crystal	case	method	remark	nearest-neighbour distance from the molecule's H to surface Ru [Å]	max. intramolecular H-H elongation (adsorbed vs. gas phase) [%]	q_Bader of the adsorbed molecule [e]
bare Ru(0001)	H2 adsorbed, 1.01 nm² cell	r²SCAN+rVV10	the adsorbed molecule has a nearly broken bond	1.70	28	-0.07